Calculated properties

- hydroxylated α-cristobalite SiO2(101) (single silanols, 4.9 OH/nm²), band of the Zn-O stretch of OH bonded to Zn (mixed with the Zn-O stretch of O bonded to Si and Zn; motion of the slab's own bonds; one mode per cell) at the reacting site before the step Zn-O-H* + Hf(NMe2)4 → Zn-O-Hf(NMe2)3* + HNMe2 (earlier: ZnMe2 binds at O-H and loses Me as CH4, then H2O replaces the grafted group's Me with OH, releasing CH4), 1.6 nm² surface cell: r2SCAN+rVV10 (remark: such values missed their lab check in r2SCAN+rVV10; less sure, as it couples to atoms that were held) harmonic vibrational wavenumber ν̃ 671 cm-1, harmonic frequency of the deuterated isotopologue (D replacing H) 659 cm-1